Computed values

α-cristobalite SiO2(101) terminated by 4.9 non-geminal single silanol groups per nm², reaction O-SiH3* + H2O2 → O-SiH2(OH)* + H2O (oxidant's insertion; following O-H* + SiH3(NiPr2) → O-SiH3* + HNiPr2; the grafted Si is bonded to one O of the surface), periodic surface cell, 1.63 nm² by transition-state theory on RPBE//r2SCAN+rVV10 (remark: not checked against measurements) -> log10 k_ads→TS (k in s⁻¹) at 100 °C 2.8, log10 k_ads→TS (k in s⁻¹) at 200 °C 4.6